First-principles data

Within DFT (r2SCAN), a neutral Ge vacancy (site 2 of 2) in HfZrGe2O8 [I-4] (24-atom cell) is found to have a cell spin magnetic moment of 4 Bohr magnetons and a max. atomic spin moment ms of 0.757 Bohr magnetons.